[MACE-MPA-0 (machine-learned potential)] Ge5Si10C (space group P3m1): G_Hill = 43.16 GPa, Young's modulus (Voigt–Reuss–Hill average) = 108.5 GPa, second-order elastic constant C11 = 135.4 GPa, second-order elastic constant C12 = 53.03 GPa, second-order elastic constant C13 = 32.15 GPa, second-order elastic constant C33 = 165.0 GPa
[TASK] AlB₄N₅ (space group I-4m2, tetragonal), (100) plane strained biaxially by -0.5%: hole effective mass (harmonic mean over directions) = 0.963 mₑ